{"compound": "CaRhF6", "space_group": "R-3", "system": "Na substituting for Ca, 1 in 4", "method": "DFT-PBEsol", "electronic DOS in a window of about ±0.4 eV centered on the Fermi energy [states/eV per atom]": 0.566, "spin polarisation near the Fermi level [%]": -73.03, "net μ_spin per cell [μ_B]": 5, "max. atomic spin moment ms [μ_B]": 0.729}
{"compound": "tetragonal MoMn2Ga", "space_group": "P4/mmm", "method": "TM", "remark": "doubtful", "total magnetic moment per atom [μ_B/atom]": 1.3}
{"compound": "rhombohedral SnGe13", "space_group": "R3m", "method": "DFT-r2SCAN", "lattice parameter a [Å]": 4.062, "unit-cell parameter c [Å]": 69.66}
{"compound": "monoclinic Ag5BiTe6", "space_group": "C2/m", "system": "neutral bismuth on the tellurium site (Bi_Te) (site 2 of 2), 36-atom supercell, referenced to the pure elements", "method": "TM", "remark": "doubtful: it includes the strain energy of another functional's geometry", "E_f [eV]": 0.3}
{"compound": "trigonal Mg3IrCu2", "space_group": "P-3m1", "method": "DFT-PBEsol", "electronic DOS in a window of about ±0.4 eV centered on the Fermi energy [states/eV per atom]": 0.339}
{"compound": "trigonal InAlSbAs(11-20) surface", "space_group": "P3m1", "system": "d_slab = 17.3 Å", "method": "DFT-r2SCAN", "E_surf [J/m^2]": 0.5}
{"compound": "LiZnCl3", "system": "neutral chlorine vacancy (V_Cl) (4-fold site) in a sheet, 40-atom host supercell", "method": "DFT-r2SCAN", "remark": "doubtful", "ionisation energy [eV]": 5.2}
{"compound": "trigonal HfZr3C2S2", "space_group": "P3m1", "system": "bromine-on-sulfur substitution (Br_S) (next to 3 Hf and 3 Zr), sublattice concentration 1/8", "method": "BEEF-vdW", "electronic DOS in a window of about ±0.4 eV centered on the Fermi energy [states/eV per atom]": 0.275}
{"compound": "Rh5Ge3", "system": "(100) film, about 14 Å thick, with Au for the outermost Rh", "method": "r²SCAN-L", "electronic DOS in a window of about ±0.2 eV centered on the Fermi energy [states/eV per atom]": 0.523}
{"compound": "1T-PdTe2", "system": "aluminum-on-palladium substitution (Al_Pd), sublattice concentration 1/9", "method": "PET-OMat-S (machine-learned potential)", "substitution energy E_sub [eV]": 0.2}
{"compound": "VCo4Ga3", "system": "(100) thin film, thickness ≈ 8 Å, indexed as {110} in the underlying cubic cell", "method": "DFT-PBEsol", "total magnetic moment per atom [μ_B/atom]": 0.0}
{"compound": "orthorhombic In2AlN2As(100) surface", "space_group": "Imm2", "system": "d_slab = 5.5 Å", "method": "r²SCAN+SOC", "E_surf [J/m^2]": 1.1}
{"compound": "triclinic Mo7W2Ir3Pt3Al9", "space_group": "P1", "method": "DFT-HSE06", "electronic DOS in a window of about ±0.4 eV centered on the Fermi energy [states/eV per atom]": 0.524, "ΔH_mix relative to Mo3IrPtAl3 (P3) and W3IrPtAl3 (P3) [meV/atom]": 0.376}
{"compound": "tetragonal YbAu2Si2", "space_group": "I4/mmm", "method": "DFT-PBEsol", "average volume per atom [A^3/atom]": 18}
{"compound": "rhombohedral MgPbSe2(11-20) surface", "space_group": "R3m", "system": "d_slab = 12.0 Å", "method": "DFT-HSE06", "ionisation energy [eV]": 5.1}
{"compound": "SrYGa4", "space_group": "I-4m2", "system": "(100) surface, 8.4 Å film", "method": "mBEEF", "work function Φ [eV]": 3.8}
{"compound": "monoclinic W2P3", "space_group": "C2/m", "system": "selenium-on-phosphorus substitution (Se_P) (site 1 of 3), sublattice concentration 1/18", "method": "SOGGA11", "electronic DOS in a window of about ±0.4 eV centered on the Fermi energy [states/eV per atom]": 0.357}
{"compound": "monoclinic Al6PAs4Sb", "space_group": "Pm", "system": "neutral arsenic vacancy (V_As) (site 2 of 4), 24-atom host supercell", "method": "DFT-r2SCAN", "calculated E_gap (HOMO-LUMO) [eV]": 0.000}
{"compound": "orthorhombic Ga3PAs2(110) surface", "space_group": "Cmc21", "system": "d_slab = 11.6 Å", "method": "PBEsol+D3(BJ)", "calculated bandgap [eV]": 1.2}
{"compound": "monoclinic PtTa2S4Se2", "space_group": "C2/m", "method": "rVV10", "K0 [GPa]": 45}
{"compound": "CsB3H3", "space_group": "Fm-3m", "system": "Al substituting for B, 1 in 24", "method": "DFT-HSE06", "remark": "doubtful: it includes the strain energy of another functional's geometry", "substitution energy E_sub [eV]": 1.9}
{"compound": "cubic ReTe2", "space_group": "Pa-3", "method": "DFT-PBEsol", "E_form [eV per atom]": 0.2}
{"compound": "rhombohedral ZnReF6(11-20) surface", "space_group": "R-3", "system": "d_slab = 10.3 Å", "method": "DFT-r2SCAN", "ionisation energy [eV]": 6.2}
{"compound": "tetragonal CoPd3(110) surface", "space_group": "P4/mmm", "system": "d_slab = 7.6 Å", "method": "DFT-r2SCAN", "E_surf [J/m^2]": 1.7}